According to DFT (r2SCAN), Cu2MnSiS4 [Pmn21] has an average Bader charge of Cu of 0.54 e, an average Bader charge of Mn of 1.23 e, an average Bader charge of Si of 2.64 e and an average Bader charge of S of -1.24 e.
At the DFT (r2SCAN) level, MnCu3 [Pm-3m] shows an average Bader charge of Mn of 0.69 e and an average Bader charge of Cu of -0.23 e.
According to DFT (r2SCAN), strontium molybdenum nitride (Sr₅Mo₂N₇) [#2] has an average Bader charge of Sr of 1.50 e, an average Bader charge of Mo of 1.92 e and an average Bader charge of N of -1.62 e.
According to DFT (r2SCAN), La5Rh15B4 [P4/mmm] has an average Bader charge of La of 1.46 e, an average Bader charge of Rh of -0.46 e and an average Bader charge of B of -0.11 e.